Calculated properties

[DFT-r2SCAN] otavite (CdCO3): hole mass (harmonic mean over directions) = 1.686 m_e
[PBE+U] cubic perovskite KNiF3, -2.4% [110] uniaxial strain (remark: doubtful): hole mass (harmonic mean over directions) = 6.189 m_e
[DFT-PBEsol] ordered Ge0.25Si0.75O2 (P3), pressurized to 1.5 GPa: hole mass (harmonic mean over directions) = 1.907 m_e
[WC] Cs4PtPdC4 (P-3m1): hole mass (harmonic mean over directions) = 0.488 m_e
[DFT-PBEsol] AlAs (Pa-3): hole mass (harmonic mean over directions) = 0.110 m_e, shear modulus (Hill average) = 42.34 GPa, Young's modulus (Hill average) = 106.1 GPa, elastic constant C11 = 124.9 GPa, elastic constant C12 = 45.05 GPa [experiment: AlAs (F-43m): shear modulus 44 GPa, Young's modulus 116 GPa]
[WC] ZnCdGa4O8 (F-43m): hole mass (harmonic mean over directions) = 2.005 m_e
[DFT-PBE] Cs4BaBr6 (R-3c), +2.4% uniaxial strain along [11-20] (remark: doubtful): hole mass (harmonic mean over directions) = 2.201 m_e
[optB88-vdW] TiSiC2 (P3m1) (remark: doubtful): hole mass (harmonic mean over directions) = 0.704 m_e
[DFT-PBEsol] Sb2AsPO8 (C2) (remark: doubtful): hole mass (harmonic mean over directions) = 1.712 m_e
[AM05] NaGaH4 (P42/nmc): hole mass (harmonic mean over directions) = 0.901 m_e
[DFT-PBE] ordered Mg0.2Zn0.8S (R3m), biaxially strained by +3% in the (0001) plane, cell otherwise fixed: hole mass (harmonic mean over directions) = 0.471 m_e, energy relative to the unstrained cell = 17.09 meV/atom, mean in-plane stress, positive in tension = 4.117 GPa
[mBJ] Li4SrSe2I2 (P4/mmm): hole mass (harmonic mean over directions) = 0.940 m_e
[vdW-DF2] Sr2ZrSnO6 (Pmna) (remark: doubtful): hole mass (harmonic mean over directions) = 2.215 m_e
[DFT-PBE] BaSrPbZrO6 (F-43m) (remark: doubtful): hole mass (harmonic mean over directions) = 1.279 m_e
[WC] β-Si3N4: hole mass (harmonic mean over directions) = 0.970 m_e
[DFT-PBE] CdHgZnS3 (P3m1): hole mass (harmonic mean over directions) = 0.194 m_e, shear modulus (Hill average) = 19.52 GPa, Young's modulus (Hill average) = 52.46 GPa, elastic constant C11 = 83.99 GPa, elastic constant C12 = 41.12 GPa
[LAK] LuAlO3 (R3c) (remark: doubtful): hole mass (harmonic mean over directions) = 0.937 m_e
[PBE+D3] Bi4PO4I (C2/m) (remark: doubtful: the gap is so narrow that the bands may be inverted): hole mass (harmonic mean over directions) = 0.351 m_e
[GFN1-xTB (tight binding)] WMoSSe3 (Pmn21), +0.5% biaxial strain parallel to (010): hole mass (harmonic mean over directions) = 1.192 m_e
[revPBE+D3(BJ)] ordered AlSe0.25S0.75 (P3m1), constrained to the Ga4SeS3 lattice: hole mass (harmonic mean over directions) = 0.483 m_e
[DFT-PBE] ZrSnS4, nanosheet, in-plane uniaxial ε = -1%, ⊥ shortest lattice translation: hole mass (harmonic mean over directions) = 0.347 m_e, energy relative to the unstrained cell = 0.729 meV/atom, uniaxial stress, positive in tension = -0.549 N/m
[DFT-r2SCAN] half-Heusler ZrCoBi, +4.5% biaxial strain parallel to (110): hole mass (harmonic mean over directions) = 0.325 m_e, energy relative to the unstrained cell = 50.55 meV/atom, mean in-plane stress, positive in tension = 8.453 GPa
[DFT-PBEsol] SnBiInTe4, sheet, +1.5% biaxial strain in its plane: hole mass (harmonic mean over directions) = 0.216 m_e, energy relative to the unstrained cell = 2.841 meV/atom, mean in-plane stress, positive in tension = 1.316 N/m
[DFT-PBEsol] TaNbO5 (P2/m): hole mass (harmonic mean over directions) = 1.739 m_e
[DFT-PBEsol] ordered Ga0.25Al0.75N (Pm), +1% biaxial strain parallel to (010): hole mass (harmonic mean over directions) = 0.703 m_e, energy relative to the unstrained cell = 2.642 meV/atom, mean in-plane stress, positive in tension = 3.947 GPa
[MS2] Ba2Sb2O5 (P21/c) (remark: doubtful): hole mass (harmonic mean over directions) = 1.239 m_e
[DFT-PBEsol] YSc2InN4 (R-3m), +1% biaxial strain parallel to (10-10): hole mass (harmonic mean over directions) = 0.407 m_e, energy relative to the unstrained cell = 2.874 meV/atom, mean in-plane stress, positive in tension = 3.880 GPa
[DFT-PBE] BaPbSr2Hf4O12 (I4/mmm), -0.5% biaxial strain in the (001) plane (remark: doubtful): hole mass (harmonic mean over directions) = 1.649 m_e
[DFT-PBE] PbCdSe2 (P3m1) (remark: doubtful): hole mass (harmonic mean over directions) = 0.512 m_e
[DFT-PBEsol] Li2ScYS4 (C2/m), constrained to the Li2ScBiS4 lattice: hole mass (harmonic mean over directions) = 0.923 m_e
[r2SCAN+rVV10] Pb2HfTiO6 (P4mm): hole mass (harmonic mean over directions) = 0.542 m_e, shear modulus (Hill average) = 57.25 GPa, Young's modulus (Hill average) = 150.3 GPa, elastic constant C11 = 278.4 GPa, elastic constant C12 = 89.75 GPa
[DFT-PBEsol] Ba3Sn2 (P43212): hole mass (harmonic mean over directions) = 0.852 m_e